Computed values

r2SCAN+rVV10 gives the band of the scissor of NH2 bonded to Al and Hf (one mode per cell) at the reacting site after the step N-H* + N-Hf(NH2)3* → (N)2Hf(NH2)2* + NH3 (earlier: HfCl4 binds at N-H and loses Cl as HCl, then NH3 replaces the grafted group's Cl with NH2, releasing HCl (three times)) on (10-10) surface of AlN with one NH2 group bonded to each outermost aluminum and one hydrogen atom to each outermost nitrogen (lateral cell size 0.9 nm²) (remark: the product may have lower forms) a harmonic wavenumber of 1477 cm-1 and a harmonic wavenumber with D in place of H of 1085 cm-1.